First-principles data

We ran r2SCAN on Hg on Hf's site in monoclinic HfO2 (P21/c) (charge -2, atom: Hf with 7 O at 1.95 to 2.32 Å, 3.9 Å from the defect) and found that its ground-state Bader charge of Hf is 2.62 e and its change in Hf Bader charge relative to the perfect crystal is -0.03 e.